PBEsol gives CsRhS2 (R-3m) an electron effective mass m* of 0.36 m_e.
HSE06 predicts that GeSi5 (C222) (+1.5% biaxial strain in the (001) plane) has a computed minimum direct band gap of 1.007 eV, a mh* (harmonic average over directions) of 0.208 m_e, a strain energy of 4.900 meV per atom and an average in-plane normal stress (+ tensile, − compressive) of 2.573 GPa.